DFT results

r2SCAN+rVV10 gives SiH<sub>4</sub> on bare CoSi<sub>2</sub>(111) terminated by a Si-Co-Si trilayer (molecular adsorption, coverage 0.91 nm⁻²) (remark: at best metastable, as a reacted form is lower in r2SCAN+rVV10) a shortest nonbonded distance from adsorbate Si to surface Co of 4.15 Å and a largest change in Si-H bond length on adsorption of 0.003 Å.